{"compound": "S1 Se2 Te2 Zn5 (010)", "space_group": "Cm, #8", "system": "8.2 Å thick layer", "method": "r2SCAN", "surface formation energy [J m-2]": 0.3}
{"compound": "Hg3 S2 Se1 (010)", "space_group": "Cmc2_1, #36", "system": "10.9 Å thick layer", "method": "LDA", "remark": "doubtful: it includes the strain energy of another functional's geometry", "surface formation energy [J m-2]": 0.3}
{"compound": "hexagonal CdSe (10-10)", "system": "3.7 Å thick layer", "method": "r2SCAN", "surface formation energy [J m-2]": 0.3}
{"compound": "Ba3 La1 S4 (010)", "space_group": "P2/c, #13", "system": "8.7 Å thick layer", "method": "PET-MAD-S 1.6 (machine-learned potential)", "surface formation energy [J m-2]": 0.6}
{"compound": "Ge3 Y2 (001)", "space_group": "Immm, #71", "system": "12.5 Å thick layer", "method": "optB88-vdW", "remark": "doubtful: it includes the strain energy of another functional's geometry", "surface formation energy [J m-2]": 1.9}
{"compound": "Se6 Sn5 (010)", "space_group": "C2/m, #12", "system": "6.1 Å thick layer", "method": "PBEsol", "surface formation energy [J m-2]": 0.7}
{"compound": "Ag3 Cu4 (010)", "space_group": "Cm, #8", "system": "5.5 Å thick layer", "method": "r2SCAN", "surface formation energy [J m-2]": 1.4}
{"compound": "CeNi2Si2", "space_group": "I4/mmm", "system": "(100) surface, 6.0 Å film", "method": "PBEsol+SOC", "surface formation energy [J m-2]": 1.9}
{"compound": "AgCu2Al", "space_group": "Pmmn", "system": "(100) surface, 8.6 Å film", "method": "PBEsol", "surface formation energy [J m-2]": 1.4}
{"compound": "Hg2 Te5 Zn3 (010)", "space_group": "Cm, #8", "system": "8.8 Å thick layer", "method": "SevenNet-l3i5 (machine-learned potential)", "surface formation energy [J m-2]": 0.1}
{"compound": "Cs2 F7 Pa1 (001)", "space_group": "C2/c, #15", "system": "7.0 Å thick layer", "method": "r2SCAN", "surface formation energy [J m-2]": 0.2}
{"compound": "Au2 Pr1 Si2 (100)", "space_group": "I4/mmm, #139", "system": "8.5 Å thick layer", "method": "PBEsol", "remark": "doubtful: the run may have ended in a false, metastable or unconverged electronic or spin state", "surface formation energy [J m-2]": 1.3}
{"compound": "Cu2 Sc1 Si1 (001)", "space_group": "Cmcm, #63", "system": "6.3 Å thick layer", "method": "BEEF-vdW", "remark": "doubtful: it includes the strain energy of another functional's geometry", "surface formation energy [J m-2]": 1.6}
{"compound": "RuB", "space_group": "Immm", "system": "(010) surface, 12.3 Å film", "method": "r2SCAN+SOC", "surface formation energy [J m-2]": 3.2}
{"compound": "Bi1 Mg2 Pd1 (110)", "space_group": "P4/mmm, #123", "system": "7.0 Å thick layer", "method": "PET-OMat-S (machine-learned potential)", "surface formation energy [J m-2]": 0.5}
{"compound": "K2TiBr4I2", "space_group": "C2/m", "system": "(001) surface, 12.5 Å film", "method": "r2SCAN", "surface formation energy [J m-2]": 0.1}
{"compound": "Hf2 Ru1 Ta1 (110)", "space_group": "P4/mmm, #123", "system": "4.5 Å thick layer", "method": "MS1", "remark": "doubtful: it includes the strain energy of another functional's geometry", "surface formation energy [J m-2]": 2.0}
{"compound": "Br1 F2 Na1 Sn1 (010)", "space_group": "P2_1/m, #11", "system": "8.1 Å thick layer", "method": "PBEsol", "surface formation energy [J m-2]": 0.2}
{"compound": "BaVS3", "space_group": "C2221", "system": "(110) surface, 11.4 Å film", "method": "PBEsol", "surface formation energy [J m-2]": 0.3}
{"compound": "Cu1 Ga1 Ir1 Pd1 (110)", "space_group": "F-43m, #216", "system": "8.4 Å thick layer", "method": "BEEF-vdW", "remark": "doubtful: it includes the strain energy of another functional's geometry", "surface formation energy [J m-2]": 1.5}
{"compound": "Co3 Cu1 Pt4 (110)", "space_group": "P4/mmm, #123", "system": "7.6 Å thick layer", "method": "HISS", "remark": "doubtful: it includes the strain energy of another functional's geometry", "surface formation energy [J m-2]": 1.8}
{"compound": "NbNi2Al", "space_group": "P4/mmm", "system": "(110) surface, 5.9 Å film", "method": "MACE-MPA-0 (machine-learned potential)", "surface formation energy [J m-2]": 1.9}
{"compound": "Ag6 Ba2 In1 (10-10)", "space_group": "P-3m1, #164", "system": "10.9 Å thick layer", "method": "r2SCAN", "surface formation energy [J m-2]": 0.5}
{"compound": "La3 P1 Se2 (010)", "space_group": "C2/m, #12", "system": "6.4 Å thick layer", "method": "PET-OMat-S (machine-learned potential)", "surface formation energy [J m-2]": 1.1}